DFT results

At the CCSD(T)//ωB97X-D3(BJ) level, the gas-phase reaction e + SiH3(OCH2CF3) → SiH3 + OCH2CF3⁺ + 2e with rearrangement of the cation (remark: not checked against measurements) shows a thermodynamic threshold (T = 0 K) of 12.59 eV.